DFT results

formula, method, remark, "intrinsic activation energy of the surface step, from the adsorbed reactant [eV]"
SiH3_ads → SiH2_ads + H_ads on silicon-terminated NiSi2(111), rev-vdW-DF2, this method missed its lab check, 0.74